Simulation summary

Compound	Space group	Case	Functional	Remark	Result
GaSb	F-43m	interstitial Zn at the Sb core of the 90° Shockley partial, Burgers vector 1/6⟨112⟩, line along ⟨110⟩, glide plane (111), core structure: glide set, with the double-period reconstruction, one defect per 17.3 Å of line	r2SCAN meta-GGA	this method missed its lab check in Si; the core shifts or is rebuilt, so it depends on the defects' spacing	binding energy to the dislocation (positive if they attract, charge 0) 0.76 eV
metal-ferroelectric-metal stack of (001)-oriented P4mm BaTiO3 and Pt(001) electrodes at zero bias	-	17 cation planes, TiO2-terminated, fcc Pt strained to the film, abrupt single-domain model, Hf in place of all the outermost cations at the top interface, polarized toward the top interface	PBEsol on r2SCAN+rVV10 geometries	not checked against measurements; a band edge may be pinned at the Fermi level	out-of-plane electric field in the film (negative if it opposes the polarization) 0.5 MV/cm
aluminium nitride (AlN)	-	defect pair of a substitutional Si impurity at the Al site and a substitutional O impurity at the N site, charge -1, spin 1/2, about Cs symmetry, nucleus: Al with 4 N at 1.87 to 1.91 Å, 5.13 Å from the atom with the most spin, mean of 2 alike	DD-PBE0 on HSE06 geometries	the isotropic part lacks core polarization	isotropic ²⁷Al hyperfine coupling a 19.6 MHz; axial ²⁷Al hyperfine coupling b (A∥ = a + 2b) 0.88 MHz
substitutional C on an O site near the amorphous SiO2/amorphous InGaZnO4 interface	-	within non-crystalline InGaZnO4, 2.5 Å from interface no. 2	r2SCAN meta-GGA	one site in one model; one charge is only metastable; the glass itself may hold the carrier; includes a wider rearrangement of the stack; an unsure charge correction; its depth differs with its charge; the same calculation in HSE06 missed its lab check	transition level above valence band of amorphous InGaZnO4 (+4/-2) 1.77 eV
gallium(III) arsenide (GaAs)	-	defect pair of a Ga vacancy and a substitutional O impurity at the As site, spin magnetic moments of 1 and 0 μB in charge states -1 and -2, respectively	r2SCAN + one-dimensional multiphonon theory with HSE06 coupling	from an extrapolated curve; other routes probably dominate; such values missed their lab check badly, and real capture can be far faster	direct multiphonon capture cross-section at 300 K (hole capture at charge -2) 6.2e-16 cm²
clean Si(001)-2×1	-	band of the symmetric stretch of H bonded to Ge and Si (one mode per cell) at the reacting site after the step Ge2H6(g) → Ge2H5* + H* (at the two atoms of one dimer (bare Ge and bare Ge)), 2.4 nm² cell	rev-vdW-DF2	the product may have lower forms	harmonic wavenumber 878 cm-1
tetragonal Ru2Al3	I4/mmm	unsupported (110) film with a thickness of 1.31 nm, made, conduction along [1-1-1] at 300 K, 6 atomic planes thick	PBEsol + non-self-consistent spin-orbit coupling on rescaled r2SCAN geometries	not checked against measurements	ballistic conductance per width 6.54 G₀/nm; ballistic conductance per cross-sectional area 0.389 ×10¹⁵ S/m²; ratio to the bulk's ballistic conductance per area 1.22; ratio to the bulk's conductivity (at the same constant relaxation time) 0.778
perovskite BaZrO3 with 2 Al for Zr and 1 O vacancy in 8 formula units	-	lowest arrangement found, stress-free, space group Amm2, pseudocubic axes a ≤ b ≤ c, single domain at 0 K and fixed strain	DFT-LDA	the same calculation in r2SCAN+rVV10 missed its lab check	mean static permittivity 38.4; static permittivity along a 33.3; static permittivity along b 33.3; static permittivity along c 48.6